{"formula": "4H-silicon carbide", "case": "Ir on the C site (Ir_C), 4H polytype, quasicubic carbon site, +1 charge state", "xc": "DFT-PBEsol", "remark": "from a small supercell, whose images affect the defect strongly", "distance from Ir to Si (the 3 nearest Si) [Å]": 2.19, "stretching force constant between Ir and Si (the 3 nearest Si) [eV/Å²]": 19.9, "distance from Ir to Si (the 4th nearest Si) [Å]": 2.21, "stretching force constant between Ir and Si (the 4th nearest Si) [eV/Å²]": 18.0}
{"formula": "silicon", "case": "Ir substitutional (Ir_Si), in the q = +1 charge state", "xc": "DFT-PBEsol", "remark": "from a small supercell, whose images affect the defect strongly", "distance from Ir to Si (the 4 nearest Si) [Å]": 2.32, "stretching force constant between Ir and Si (the 4 nearest Si) [eV/Å²]": 10.3}